First-principles data

[r2SCAN] Cs2PoTeO6 in Fm-3m: magnetic moment = 0.00 μB per atom
[r2SCAN] Ti3CuSi3(0 1 0) surface in Cmcm: work function φ = 3.97 eV
[r2SCAN] Mg9W12(OH)2S24I4Cl12 in P3: atomic volume = 23.3 Å³ per atom
[r2SCAN+rVV10] I-Cu2WSe4: incompressibility = 29 GPa